First-principles data

crystal & case & theory & remark & result \\
\hline
amorphous In-Ga oxide (In:Ga = 1:2) & O atom (bonded to 2 In and 1 Ga; to 1 In and 2 Ga without the defect; 2.57 Å from the defect) at an O vacancy holding one H (charge -1; as H on metal; the missing O was bonded to 3 Ga; nearest metals Ga at 1.9 Å, Ga at 2.2 Å, Ga at 2.5 Å, Ga at 2.5 Å and Ga at 2.9 Å) & LAK on r²SCAN geometries & such values missed their lab check; a learned potential made the glass; metals trap two of the electrons, and in HSE06 such forms are almost never as stable as charge +1; includes a lasting rearrangement of the glass; the sign means little, as η is near 1 & NQCC C_Q for ¹⁷O 3.31 MHz \\
a-InGaZnO₄ (low density, 4.75 g/cc) & O atom (bonded to 1 In and 3 Zn; 3.15 Å from the defect) at two interstitial H from a split H2 (charge 0; as one H on metal and a hydroxyl; the metals nearest to either H are Zn at 1.9 Å, In at 1.9 Å, Ga at 2.4 Å, In at 2.5 Å and Zn at 3.2 Å) & HSE06 on r²SCAN geometries & such values missed their lab check; a learned potential made the glass & NQCC C_Q for ¹⁷O 1.78 MHz \\
amorphous Ga-Zn oxide (Ga:Zn = 1:5) & O atom (bonded to 2 Ga and 1 Zn; to 2 Ga and 2 Zn without the defect; 2.91 Å from the defect) at an O vacancy holding two H (charge +2; as one H on metal and a hydroxyl; the missing O was bonded to 2 Ga and 1 Zn; nearest metals Ga at 1.7 Å, Zn at 2.0 Å, Ga at 2.9 Å, Zn at 3.0 Å and Ga at 3.3 Å) & DFT-r2SCAN & such values missed their lab check; a learned potential made the glass; the sign means little, as η is near 1 & NQCC C_Q for ¹⁷O 4.27 MHz; asymmetry η_Q of the quadrupole coupling tensor 0.94 \\
amorphous Ga-Zn oxide (Ga:Zn = 1:2) & O atom (bonded to 4 Zn at 1.86 to 2.08 Å), defect-free, quenched sample 6 & HSE06 on r²SCAN geometries & such values missed their lab check; a learned potential made the glass & NQCC C_Q for ¹⁷O 3.60 MHz \\
amorphous GaZnO_x (Ga/Zn = 5/1) & O atom (bonded to 3 Ga; 2.76 Å from the defect) at an O vacancy (charge 0; the missing O was bonded to 3 Ga; nearest metals Ga at 1.6 Å, Ga at 1.7 Å, Ga at 2.1 Å, Zn at 2.8 Å and Ga at 3.0 Å) & LAK on r²SCAN geometries & such values missed their lab check; a learned potential made the glass & NQCC C_Q for ¹⁷O 3.70 MHz \\
amorphous In-Ga-Zn oxide (In:Ga:Zn = 5:1:6) & O atom (bonded to 2 In and 1 Ga; to 3 In without the defect; 2.90 Å from the defect) at an O vacancy (charge +2; the missing O was bonded to 2 In and 2 Zn; nearest metals Zn at 2.2 Å, In at 2.2 Å, Zn at 2.6 Å, In at 2.6 Å and Ga at 3.3 Å) & DFT-r2SCAN & such values missed their lab check; a learned potential made the glass & NQCC C_Q for ¹⁷O 5.63 MHz; asymmetry η_Q of the quadrupole coupling tensor 0.73 \\
amorphous InZnO_x (In/Zn = 1/5) & O atom (bonded to 2 In and 2 Zn; 3.29 Å from the defect) at an O vacancy (charge 0; the missing O was bonded to 4 Zn; nearest metals Zn at 1.6 Å, Zn at 1.7 Å, Zn at 1.8 Å, Zn at 2.0 Å and Zn at 3.4 Å) & DFT-r2SCAN & such values missed their lab check; a learned potential made the glass & NQCC C_Q for ¹⁷O 2.89 MHz; asymmetry η_Q of the quadrupole coupling tensor 0.26 \\
non-crystalline In₂O₃ & O atom (bonded to 4 In; 3.11 Å from the defect) at an O vacancy (charge 0; the missing O was bonded to 4 In; nearest metals In at 1.9 Å, In at 2.1 Å, In at 2.3 Å, In at 2.8 Å and In at 3.9 Å) & DFT-r2SCAN & such values missed their lab check; a learned potential made the glass; the structure isn't a minimum in HSE06; it may ionize in a larger cell & NQCC C_Q for ¹⁷O 3.39 MHz; asymmetry η_Q of the quadrupole coupling tensor 0.71 \\
amorphous multicomponent oxide with In, Ga and Zn cations in a mole ratio of 3:2:1 & O atom (bonded to 1 In and 2 Ga at 1.83 to 2.27 Å), undefected host, quenched structure no. 4 & HSE06 on r²SCAN geometries & such values missed their lab check; a learned potential made the glass & NQCC C_Q for ¹⁷O -5.80 MHz \\
amorphous InZnO_x (In/Zn = 1/2) & O atom (bonded to 1 In and 3 Zn; 2.73 Å from the defect) at an O vacancy holding two H (charge +2; as one H on metal and a hydroxyl; the missing O was bonded to 1 In and 3 Zn; nearest metals Zn at 1.7 Å, In at 1.9 Å, Zn at 2.2 Å, Zn at 2.7 Å and In at 3.3 Å) & DFT-r2SCAN & such values missed their lab check; a learned potential made the glass & NQCC C_Q for ¹⁷O -3.59 MHz; asymmetry η_Q of the quadrupole coupling tensor 0.80 \\
amorphous InGaO_x (In/Ga = 3/1) & O atom (bonded to 3 In and 1 Ga; to 2 In and 1 Ga without the defect; 3.86 Å from the defect) at interstitial H (charge -1; as a hydroxyl; nearest metals In at 2.6 Å, In at 2.6 Å, In at 2.7 Å, In at 2.7 Å and In at 3.1 Å) & DFT-r2SCAN & such values missed their lab check; a learned potential made the glass; metals trap two of the electrons, and in HSE06 such forms are almost never as stable as charge +1; includes a lasting rearrangement of the glass & NQCC C_Q for ¹⁷O 3.60 MHz; asymmetry η_Q of the quadrupole coupling tensor 0.74 \\
amorphous InGaO_x (In/Ga = 2/1) & O atom (bonded to 2 In and 1 Ga; 3.75 Å from the defect) at interstitial H (charge +1; as a hydroxyl; nearest metals Ga at 2.4 Å, In at 2.6 Å, Ga at 2.7 Å, In at 2.7 Å and Ga at 2.8 Å) & LAK on r²SCAN geometries & such values missed their lab check; a learned potential made the glass & NQCC C_Q for ¹⁷O 4.38 MHz \\
non-crystalline Ga₂O₃ & O atom (neighbours Ga at 1.82 Å (which has 4 O), Ga at 1.86 Å (4 O), Ga at 1.95 Å (6 O); 3.97 Å from the defect) at interstitial H (charge -1; as H on metal; nearest metals Ga at 1.5 Å, Ga at 2.5 Å, Ga at 2.8 Å, Ga at 3.2 Å and Ga at 3.4 Å) & LAK on r²SCAN geometries & such values missed their lab check; a learned potential made the glass; usually not the lowest form at this charge & NQCC C_Q for ¹⁷O 5.30 MHz; asymmetry η_Q of the quadrupole coupling tensor 0.38 \\
amorphous In-Zn oxide (In:Zn = 5:1) & O atom (bonded to 3 In and 1 Zn; 2.89 Å from the defect) at an O vacancy with one H 3.7 Å away (charge -1; as H on metal; the missing O was bonded to 3 In; the metals nearest to the vacant site are In at 1.9 Å, In at 2.0 Å, In at 2.4 Å, In at 2.7 Å and Zn at 4.0 Å) & DFT-r2SCAN & such values missed their lab check; a learned potential made the glass; the structure isn't a minimum in HSE06; it may ionize in a larger cell; metals trap two of the electrons, and in HSE06 such forms are almost never as stable as charge +1 & NQCC C_Q for ¹⁷O 1.21 MHz; asymmetry η_Q of the quadrupole coupling tensor 0.85 \\
amorphous multicomponent oxide with In, Ga and Zn cations in a mole ratio of 2:1:2 & O atom (bonded to 2 In and 2 Zn; 3.92 Å from the defect) at interstitial H (charge +1; as a hydroxyl; nearest metals Zn at 2.5 Å, In at 2.6 Å, In at 2.7 Å, Zn at 2.9 Å and In at 3.1 Å) & DFT-r2SCAN & such values missed their lab check; a learned potential made the glass & NQCC C_Q for ¹⁷O 3.05 MHz; asymmetry η_Q of the quadrupole coupling tensor 0.34 \\
amorphous InGaO_x (In/Ga = 1/5) & O atom (bonded to 3 Ga at 1.83 to 1.94 Å), undefected host, quenched structure no. 6 & DFT-r2SCAN & such values missed their lab check; a learned potential made the glass & NQCC C_Q for ¹⁷O 5.64 MHz; asymmetry η_Q of the quadrupole coupling tensor 0.17 \\
amorphous multicomponent oxide with In, Ga and Zn cations in a mole ratio of 1:4:1 & O atom (bonded to 1 In, 2 Ga and 1 Zn; 3.78 Å from the defect) at interstitial H (charge +1; as a hydroxyl; nearest metals Ga at 2.3 Å, Ga at 2.4 Å, Zn at 2.5 Å, Zn at 2.6 Å and Ga at 3.1 Å) & LAK on r²SCAN geometries & such values missed their lab check; a learned potential made the glass & NQCC C_Q for ¹⁷O -4.27 MHz \\
amorphous multicomponent oxide with In, Ga and Zn cations in a mole ratio of 4:1:1 & O atom (bonded to 3 In; 3.53 Å from the defect) at an O vacancy (charge 0; the missing O was bonded to 4 In; nearest metals In at 1.6 Å, In at 1.9 Å, In at 2.0 Å, In at 2.7 Å and In at 3.6 Å) & HSE06 on r²SCAN geometries & such values missed their lab check; a learned potential made the glass & NQCC C_Q for ¹⁷O 3.91 MHz \\
amorphous In-Ga-Zn oxide (In:Ga:Zn = 1:2:1) & O atom (bonded to 1 In, 1 Ga and 1 Zn; 3.03 Å from the defect) at an O vacancy (charge +2; the missing O was bonded to 1 In and 2 Ga; nearest metals In at 2.4 Å, Ga at 2.4 Å, Zn at 2.7 Å, Zn at 2.8 Å and Zn at 3.0 Å) & HSE06 on r²SCAN geometries & such values missed their lab check; a learned potential made the glass & NQCC C_Q for ¹⁷O 5.63 MHz \\
amorphous GaZnO_x (Ga/Zn = 2/1) & O atom (bonded to 2 Ga and 1 Zn; 2.38 Å from the defect) at interstitial H (charge -1; as a hydroxyl; nearest metals Ga at 2.4 Å, Ga at 2.6 Å, Ga at 2.8 Å, Ga at 2.9 Å and Ga at 3.1 Å) & HSE06 on r²SCAN geometries & such values missed their lab check; a learned potential made the glass; metals trap two of the electrons & NQCC C_Q for ¹⁷O 4.96 MHz \\
amorphous Ga-Zn oxide (Ga:Zn = 1:1) & O atom (bonded to 1 Ga and 2 Zn at 1.82 to 1.95 Å) (the higher in coupling of 2 such), defect-free, quenched sample 6 & DFT-r2SCAN & such values missed their lab check; a learned potential made the glass & NQCC C_Q for ¹⁷O 5.89 MHz; asymmetry η_Q of the quadrupole coupling tensor 0.50 \\
amorphous multicomponent oxide with In, Ga and Zn cations in a mole ratio of 2:3:1 & O atom (bonded to 2 In and 1 Ga; to 2 In and 2 Ga without the defect; 3.09 Å from the defect) at interstitial H (charge -1; as a hydroxyl; nearest metals Ga at 2.3 Å, Ga at 2.3 Å, Ga at 2.7 Å, In at 2.8 Å and In at 2.9 Å) & HSE06 on r²SCAN geometries & such values missed their lab check; a learned potential made the glass; metals trap two of the electrons, and in HSE06 such forms are almost never as stable as charge +1 & NQCC C_Q for ¹⁷O 4.84 MHz \\
amorphous multicomponent oxide with In, Ga and Zn cations in a mole ratio of 1:1:2 & O atom (bonded to 1 In and 3 Zn; 3.50 Å from the defect) at an O vacancy holding two H (charge 0; as two H on metals; the missing O was bonded to 2 In and 2 Zn; nearest metals Zn at 1.8 Å, In at 2.2 Å, In at 2.4 Å, Zn at 2.6 Å and Ga at 3.3 Å) & DFT-r2SCAN & such values missed their lab check; a learned potential made the glass & NQCC C_Q for ¹⁷O 3.25 MHz; asymmetry η_Q of the quadrupole coupling tensor 0.76 \\
amorphous In-Ga-Zn oxide (In:Ga:Zn = 1:3:2) & O atom (bonded to 2 Ga and 1 Zn; 2.62 Å from the defect) at an O vacancy with one H 3.9 Å away (charge -1; as H on metal; the missing O was bonded to 2 Ga and 1 Zn; the metals nearest to the vacant site are Zn at 1.2 Å, Ga at 1.8 Å, Ga at 2.2 Å, Zn at 3.1 Å and Zn at 3.6 Å) & LAK on r²SCAN geometries & such values missed their lab check; a learned potential made the glass; metals trap two of the electrons, and in HSE06 such forms are almost never as stable as charge +1; includes a lasting rearrangement of the glass & NQCC C_Q for ¹⁷O 3.03 MHz \\
amorphous InZnO_x (In/Zn = 2/1) & O atom (bonded to 3 In; 3.09 Å from the defect) at interstitial H (charge +1; as a hydroxyl; nearest metals In at 2.6 Å, In at 2.6 Å, In at 2.9 Å, In at 3.4 Å and In at 3.5 Å) & LAK on r²SCAN geometries & such values missed their lab check; a learned potential made the glass; the sign means little, as η is near 1 & NQCC C_Q for ¹⁷O -1.71 MHz \\
amorphous multicomponent oxide with In, Ga and Zn cations in a mole ratio of 3:1:1 & O atom (bonded to 3 In; 3.25 Å from the defect) at interstitial H (charge -1; as a hydroxyl; nearest metals Ga at 2.5 Å, In at 2.7 Å, Ga at 2.7 Å, In at 2.9 Å and Ga at 3.1 Å) & LAK on r²SCAN geometries & such values missed their lab check; a learned potential made the glass; it may ionize in a larger cell; metals trap two of the electrons, and in HSE06 such forms are almost never as stable as charge +1; includes a lasting rearrangement of the glass & NQCC C_Q for ¹⁷O 3.55 MHz \\
amorphous InGaO_x (In/Ga = 1/1) & O atom (bonded to 1 In and 2 Ga; 3.14 Å from the defect) at an O vacancy holding one H (charge +1; as H on metal; the missing O was bonded to 1 In and 2 Ga; nearest metals Ga at 1.9 Å, In at 2.3 Å, Ga at 2.8 Å, In at 3.5 Å and In at 3.6 Å) & LAK on r²SCAN geometries & such values missed their lab check; a learned potential made the glass & NQCC C_Q for ¹⁷O -5.48 MHz \\
amorphous multicomponent oxide with In, Ga and Zn cations in a mole ratio of 2:1:3 & O atom (bonded to 2 In and 1 Zn; 3.98 Å from the defect) at an O vacancy holding one H (charge +1; as H on metal; the missing O was bonded to 2 In and 2 Zn; nearest metals Zn at 2.0 Å, In at 2.1 Å, In at 2.4 Å, Zn at 2.5 Å and Zn at 3.5 Å) & DFT-r2SCAN & such values missed their lab check; a learned potential made the glass & NQCC C_Q for ¹⁷O 4.18 MHz; asymmetry η_Q of the quadrupole coupling tensor 0.56 \\
amorphous multicomponent oxide with In, Ga and Zn cations in a mole ratio of 2:1:1 & O atom (bonded to 1 In and 2 Ga; 3.60 Å from the defect) at an O vacancy with one H 3.4 Å away (charge -1; as H on metal; the missing O was bonded to 3 In and 1 Zn; the metals nearest to the vacant site are Ga at 1.6 Å, In at 1.7 Å, In at 2.4 Å, Zn at 3.0 Å and In at 3.6 Å) & DFT-r2SCAN & such values missed their lab check; a learned potential made the glass; metals trap two of the electrons, and in HSE06 such forms are almost never as stable as charge +1 & NQCC C_Q for ¹⁷O 5.97 MHz; asymmetry η_Q of the quadrupole coupling tensor 0.24 \\
amorphous InZnO_x (In/Zn = 1/3) & O atom (bonded to 2 In and 2 Zn; 3.64 Å from the defect) at interstitial H (charge -1; as a hydroxyl; nearest metals In at 2.4 Å, In at 2.5 Å, Zn at 2.6 Å, Zn at 2.8 Å and In at 3.0 Å) & HSE06 on r²SCAN geometries & such values missed their lab check; a learned potential made the glass; it may ionize in a larger cell; metals trap two of the electrons, and in HSE06 such forms are almost never as stable as charge +1 & NQCC C_Q for ¹⁷O 3.76 MHz \\
amorphous InZnO_x (In/Zn = 1/1) & O atom (neighbours Zn at 2.04 Å (which has 3 O), In at 2.10 Å (6 O), In at 2.15 Å (5 O); 2.36 Å from the defect) at an O vacancy with one H 2.2 Å away (charge -1; as H on metal; the missing O was bonded to 2 In and 1 Zn; the metals nearest to the vacant site are Zn at 1.7 Å, In at 1.7 Å, In at 1.9 Å, Zn at 3.1 Å and Zn at 3.5 Å) & HSE06 on r²SCAN geometries & such values missed their lab check; a learned potential made the glass; it may ionize in a larger cell; metals trap two of the electrons, and in HSE06 such forms are almost never as stable as charge +1 & NQCC C_Q for ¹⁷O 5.14 MHz; asymmetry η_Q of the quadrupole coupling tensor 0.35 \\